Calculated properties

Formula  Case  Functional  Remark  BE(Zr 3d5/2) relative to E_vac of the surface prior to adsorption (single-line experimental calibration) [eV]
pristine monoclinic ZrO2(001)  surface Zr atom (bonded to 6 O; 0.9 Å below the adsorbate-free surface's top heavy atom) beside reacted acetylacetone (enol) (split into C5H7O2 (on Zr) and H (on O)), coverage 0.93 per nm²  PBEsol ΔSCF on r²SCAN+rVV10 geometries  its lab check passed, but had no case like this; the surface is metastable, as it has a lower form; its calibration, in a metal, may not carry over; other products may be lower; less sure for a transition metal in a compound  186.84